Simulation summary

At the DFT (PBEsol) level, GeSiN2O (Cm) (-1.2% biaxial strain in the (001) plane) (remark: doubtful) shows a distance from germanium to the closest atom in its first coordination shell of 1.767 Å. At the DFT (PBEsol) level, Co₂Mo (Fd3̄m) shows a near-Fermi-level density of states (DOS, window half-width ≈ 0.2 eV) of 1.681 states/eV per atom, a DOS spin polarization near EF of -17.58 %, a G_VRH of 138.3 GPa, a Hill-averaged Young's modulus of 354.7 GPa, an elastic modulus C11 of 437.3 GPa and an elastic modulus C12 of 188.1 GPa.